Computed values

a free-standing (01-11) film of 6 cation layers cut from hexagonal (P-3m1) La2O3, indexed on a 3.9 × 3.9 × 6.1 Å cell, 2×1 cell, with 1 H2O taken up on each face per 55 Å² cell
functional: r2SCAN+rVV10
remark: not checked against measurements; sensitive to the arrangement of H
size of the vacuum-level shift from one face to the other: 0.00 eV
ionisation energy minus that of the adsorbate-free film (taken from the bulk valence band edge, mean of both sides): 0.08 eV

the gas-phase dissociative electron attachment e⁻ + YCl2(SMe) → YCl2⁻ + SMe
functional: B2GP-PLYP-D3(BJ)//ωB97X-D3(BJ)
remark: not checked against measurements
thermochemical threshold at 0 K: 2.20 eV

c-boron nitride, interstitial lithium (Li(i)) diffusion, path: the lowest for long-range travel, charge +1
functional: DFT (PBEsol)
remark: not checked against measurements
diffusion barrier: 1.75 eV
migration volume (positive if pressure raises the barrier): 1.1 Å^3
slope of migration energy vs. tensile biaxial strain in the (001) plane: -39 meV/%
minimum strain derivative of the migration barrier over orientations, uniaxial stress along [110] (tensile strain positive): -73 meV/%
maximum strain derivative of the migration barrier over orientations, uniaxial stress along [110] (tensile strain positive): 33 meV/%

CoSi2 (Fm-3m), interstitial Ar
functional: r2SCAN meta-GGA
remark: a host atom left its site as it relaxed; may depend on the cell's size
defect relaxation volume (192-site supercell): 27.0 Å^3
nearest defect atom–Co distance: 2.02 Å
Bader charge on the Ar point-defect atom: -0.31 e

amorphous HfO2 with 6.7 OH per nm², reaction O-H* + HfCl4 → O-HfCl3* + HCl at a full inhibitor layer of (dimethylamino)trimethylsilane (bound by SiMe3(NMe2) + H* → SiC3H9* + C2H7N; 2.5 per nm²), 1.19 nm² cell, gas at 10 Pa
functional: transition-state theory on HSE06-D3(BJ)//r2SCAN+rVV10
remark: not checked against measurements; one patch of a glass that a learned potential made; with estimated vibrations
Arrhenius activation energy for reaction from the adsorbed state (250 °C): 1.02 eV
log10 of the rate constant from the adsorbed state in s⁻¹ at 250 °C: 3.3
log10 of the rate constant of the reverse reaction in s⁻¹ at 250 °C: 8.1
base-10 logarithm of the reactive sticking coefficient, 250 °C: -1.2

an adatom of Cl on free-standing monolayer 2H-MoTe2
functional: HSE06 hybrid DFT
remark: such sites, shapes and spins missed their lab check
out-of-plane height of Cl above the monolayer's outer atomic plane in the 0 charge state: 2.40 Å
net Bader charge of Cl in the 0 charge state: -0.52 e
spin magnetic moment per supercell, charge state -1: 0.0 μB
d(Cl–Te) to the nearest neighbour at q = -1: 3.18 Å
out-of-plane height of Cl above the monolayer's outer atomic plane in the -1 charge state: 2.45 Å
net Bader charge of Cl in the -1 charge state: -0.75 e

zirconium mononitride (ZrN) (#225), Mn impurity, chemical potentials bounded by the elemental phases or spontaneous vacancy formation, competing compounds not considered
functional: r2SCAN meta-GGA
remark: not checked against measurements
equilibrium Ea for interstitial diffusion from the ground-state site, Zr-rich: 5.39 eV
equilibrium Ea for interstitial diffusion from the ground-state site, N-rich: 7.60 eV

the reaction RhCl(PF3)2* → RhCl(PF3)* + PF3* on Rh(111) precovered with 10.2 Si per nm², 1.57 nm² cell
functional: rev-vdW-DF2
remark: this method missed its lab check on clean surfaces' barriers; an adsorbed state may be short-lived; it may split as it lands; the surface itself rearranges; only an estimate, as no saddle converged
forward barrier Ea,fwd, referenced to the adsorbed reactant: 0.53 eV

Si + Cs system (two neutral atoms in free space), lowest-lying state found, central collision (b = 0), energy in the centre-of-mass frame
functional: scalar-relativistic LDA
remark: not checked against measurements
distance of closest approach at 1 eV: 2.142 Å
distance of closest approach at 3 eV: 1.973 Å
distance of closest approach at 10 eV: 1.713 Å
distance of closest approach at 30 eV: 1.439 Å
distance of closest approach at 100 eV: 1.111 Å
distance of closest approach at 300 eV: 0.815 Å

gas-phase reaction SnEt4 + H2O → SnEt3(OH) + C2H6
functional: r2SCAN-D4//PBE0-D3(BJ)
remark: not checked against measurements
reaction enthalpy at 298 K: -62.3 kJ mol⁻¹

Si vacancy (V_Si) near the interface of SiO2 with the polar basal faces of 4H-SiC, C-coordinated site (CN = 4) in 4H-SiC, d = 3.8 Å from interface 2, (000-1) C face in contact with SiO2
functional: r2SCAN meta-GGA
remark: one site in one model; the same calculation in HSE06 missed its lab check
spacing of the (q/q−1) and (q+1/q) charge transition levels, U_eff = ε(q/q−1) − ε(q+1/q), at q = -2: 0.51 eV
spacing of the (q/q−1) and (q+1/q) charge transition levels, U_eff = ε(q/q−1) − ε(q+1/q), at q = -3: 0.51 eV

gas-phase reaction Al(N(CH3)2)(C2H5)2 → Al(C2H5)2 + N(CH3)2
functional: a collision-limit estimate on r2SCAN-D4//PBE0-D3(BJ) with Lindemann falloff
remark: not checked against measurements
upper bound on the rate constant as log10(k/s⁻¹), 300 °C, 100 Pa N2: -13.4

reaction SiCl2* → SiCl* + Cl* on Si-terminated ZrSi2(021) (axes c < a < b)
functional: rev-vdW-DF2
remark: not checked against measurements
ΔrE for separately adsorbed species: -0.87 eV

C (Fd-3m), vacancy of C, net spin 2 μB at charge 0 and 3 μB at charge -1, in a metastable form at charge 0
functional: HISS
remark: such values missed their lab check
vertical transition energy for radiative electron capture, initial charge state 0: 3.40 eV
vertical absorption energy for exciting an electron from the defect at charge -1 to the conduction band: 3.63 eV
Eem^vert (h⁺ capture, initial q = -1): 2.39 eV
optical ionization energy (vertical) for hole detrapping from charge 0: 2.62 eV

CCHNC on the (111) surface of nickel
functional: RPBE//rev-vdW-DF2
remark: the same calculation in rev-vdW-DF2 missed its lab check
ΔEf (vs. CH4(g), NH3(g), H2(g)): 5.96 eV

(0001)-oriented wurtzite-phase ZnO, surface-hydroxylated to 5.6 bridging OH groups/nm², C atom (in C2H3O2; bonded to 2 O and C) of reacted acetic acid (split into C2H3O2 (on Zn) and H (on O)), areal coverage of 0.92 per square nanometer
functional: r2SCAN on r2SCAN+rVV10 geometries
remark: the slab has an unscreened polarization field; other products may be lower
ground-state Bader charge of C: 1.68 e

W native oxide, modeled as a-WO3 with 4.1 OH/nm², MoO2Cl2 adsorbed on a full inhibitor layer of bis(dimethylamino)dimethylsilane (bound by SiMe2(NMe2)2 + 2 H* → SiC4H13N* + C2H7N; 2.0 per nm²), supercell area of 1.46 nm²
functional: ωB97M-V//r2SCAN+rVV10
remark: not checked against measurements; one patch of a glass that a learned potential made; other bonds change too
adsorption energy for molecular (undissociated) adsorption, negative if favorable: -0.92 eV

gas-phase CO⁺ formation via e⁻ + Fe(C4H6)(CO)3 → Fe(C4H6)(CO)2 + CO⁺ + 2e⁻, ligand: butadiene
functional: r2SCAN-D4//ωB97X-D3(BJ)
remark: not checked against measurements; the double hybrid and the other functionals disagree; a ground state's spin is unsure
thermochemical threshold at 0 K: 16.04 eV

gaseous WF5(NCO), name: pentafluoro(isocyanato)tungsten
functional: binary-encounter-Bethe (BEB) theory on Hartree-Fock orbitals with an ωB97M-V threshold
remark: not checked against measurements; Hartree-Fock's electronic state may differ from DFT's
total cross section for ionization by electron impact at 15 eV: 0.316 Å²
total cross section for ionization by electron impact at 20 eV: 1.10 Å²
total cross section for ionization by electron impact at 30 eV: 4.48 Å²
total cross section for ionization by electron impact at 50 eV: 8.51 Å²
total cross section for ionization by electron impact at 70 eV: 10.3 Å²
total cross section for ionization by electron impact at 100 eV: 11.3 Å²

BP (F-43m), 90° Shockley partial, Burgers vector 1/6⟨112⟩, line along ⟨110⟩, glide plane (111), core structure: glide set, with the single-period reconstruction, dipole array with cores 16 Å apart
functional: dielectric-dependent r2SCAN hybrid on r2SCAN geometries
remark: the same calculation in HSE06 missed its lab check; the cell has little or no gap, so it may not be converged; an electronic state is unsure
energy of the highest occupied state above the bulk valence band maximum, taken over both cores, for a bulk band gap of 2.0 eV: 0.06 eV
lowest unoccupied level relative to the bulk VBM (over both cores, bulk band gap 2.0 eV): 0.28 eV

β-silicon nitride, V(N), charge -2, spin 1/2, on the N site with 3 Si at a mean 1.74 Å, about Cs symmetry, nucleus: Si with 3 N at 1.83 to 1.91 Å and 2 Si at 2.47 Å, with the most spin
functional: DD-PBE0 on HSE06 geometries
remark: the isotropic part lacks core polarization
isotropic HFCC of ²⁹Si: -540 MHz
²⁹Si anisotropic HFCC A_aniso (A∥ = A_iso + 2A_aniso): -17.0 MHz

Zr-doped BaTiO3 perovskite (7 Zr replacing Ti per 8 f.u.), single quasi-random supercell, zero stress
functional: HSE06 on r2SCAN+rVV10 geometries
remark: not checked against measurements
formation energy relative to 0.125 perovskite BaTiO3 + 0.875 perovskite BaZrO3: 26.6 meV per formula unit

Mn + In system (two neutral atoms in free space), minimum-energy electronic state among those found
functional: scalar-relativistic r2SCAN
highest occupied molecular orbital energy at a separation of 0.3 Å: -5.17 eV
highest occupied molecular orbital energy at a separation of 0.35 Å: -5.92 eV
highest occupied molecular orbital energy at a separation of 0.4 Å: -5.95 eV
highest occupied molecular orbital energy at a separation of 0.45 Å: -5.78 eV
highest occupied molecular orbital energy at a separation of 0.5 Å: -5.86 eV
highest occupied molecular orbital energy at a separation of 0.6 Å: -4.61 eV

RuCl2(CO)3 + BH3 → RuHCl(CO)3 + BH2Cl (gas-phase ligand exchange)
functional: ωB97X-D3(BJ)
molar entropy of the transition structure for elementary step 2 of 2 on the singlet PES relative to the separated reactants (298 K, 1 bar): -154.1 J/(mol K)
zero-point energy contribution to the transition-state enthalpy relative to the separated reactants (singlet pathway, step 2 of 2): 9.7 kJ mol⁻¹

Si–O bond cleavage in Si(OH)3-OGe(OH)3 (a cluster model of SiGe oxide) by aqueous OH⁻, 1 M etchant, 3 more waters treated explicitly, associative channel
functional: ωB97M-V/C-PCM//B3LYP-D4
remark: this method missed its lab check; the change with temperature is unreliable
log10 of the reaction rate per bond in 1/s from the Eyring equation at 80 °C with 1 M etchant: 5.2

decomposition of adsorbed BHOH to adsorbed BH and adsorbed OH on the Mo(111) surface
functional: harmonic transition-state theory on rev-vdW-DF2
remark: this method missed its lab check on barriers
decadic logarithm of the forward rate coefficient in s⁻¹ at 200 °C: 8.7
decadic logarithm of the forward rate coefficient in s⁻¹ at 300 °C: 9.5
decadic logarithm of the forward rate coefficient in s⁻¹ at 400 °C: 10.1
log₁₀(k_−1/s⁻¹), reverse step, per site with θ = 1 for each reacting adsorbate, T = 300 °C: 7.1

1,3-cyclohexadiene overlayer on ruthenium(10-15), 1.69 nm² cell, chd: 1,3-cyclohexadiene
functional: optB88-vdW//rev-vdW-DF2
remark: not checked against measurements
integral adsorption energy per adsorbate at 0.6 nm⁻² (negative if bound): -2.97 eV
integral adsorption energy per adsorbate at 1.2 nm⁻² (negative if bound): -2.90 eV
integral adsorption energy per adsorbate at 1.8 nm⁻² (negative if bound): -2.81 eV
integral adsorption energy per adsorbate at 2.4 nm⁻² (negative if bound): -2.67 eV
integral adsorption energy per adsorbate at 3.0 nm⁻² (negative if bound): -2.18 eV

amorphous In-Ga-Zn oxide (In:Ga:Zn = 5:1:3), O atom (bonded to 1 In, 1 Ga and 1 Zn; 3.51 Å from the defect) at an O vacancy (charge +2; the missing O was bonded to 4 In; nearest metals In at 2.1 Å, In at 2.4 Å, In at 2.5 Å, In at 2.6 Å and Zn at 3.7 Å)
functional: LAK on r2SCAN geometries
remark: such values missed their lab check; a learned potential made the glass
C_Q(¹⁷O): 4.99 MHz

an adlayer of NH on Al/Sc-terminated Al3Sc(111), 1.16 nm² cell
functional: optB88-vdW//rev-vdW-DF2
remark: not checked against measurements
E_f per adsorbate at 0.9 nm⁻² (average, referenced to NH3(g) and H2(g)): -1.31 eV
E_f per adsorbate at 3.4 nm⁻² (average, referenced to NH3(g) and H2(g)): -1.42 eV
E_f per adsorbate at 5.2 nm⁻² (average, referenced to NH3(g) and H2(g)): -1.37 eV
E_f per adsorbate at 6.9 nm⁻² (average, referenced to NH3(g) and H2(g)): -1.35 eV
E_f per adsorbate at 10.3 nm⁻² (average, referenced to NH3(g) and H2(g)): -1.31 eV

dissociation of adsorbed CH3CH(CH3)NC(CH3)N into CH3CH(CH3)NCCH3* and N* on Al-terminated θ-CuAl2(001)
functional: RPBE//rev-vdW-DF2
remark: not checked against measurements
ΔrE for separately adsorbed species: 0.20 eV

amorphous SiO2 with 4.1 OH per nm², carrying the product of O-H* + Mo(NMe2)4 → O-Mo(NMe2)3* + HNMe2, H2 adsorbed, 1.45 nm² cell, gas at 10 Pa
functional: transition-state theory on r2SCAN+rVV10
remark: not checked against measurements; one patch of a glass that a learned potential made; the adsorbed molecule has a nearly broken bond; the slab has a lower form
log10 of the equilibrium fractional coverage by the intact molecule at 250 °C, ignoring reactions: -9.9

amorphous InGaZnO4, O atom (bonded to 2 In and 1 Ga; 3.72 Å from the defect) at an O vacancy holding one H (charge +1; as H on metal; the missing O was bonded to 2 In, 1 Ga and 1 Zn; nearest metals In at 2.0 Å, Zn at 2.1 Å, Ga at 2.2 Å, In at 2.8 Å and Zn at 3.2 Å)
functional: r2SCAN meta-GGA
remark: not checked against measurements; a learned potential made the glass; without the cell's charged background, about 0.2 eV higher per unit of positive charge; with the core hole its sign may differ
initial-state ΔBE(O 1s) vs. the O mean in the defect-free film: 0.16 eV
O 1s binding energy shift in the initial-state approximation, relative to the same atom without the defect: 0.05 eV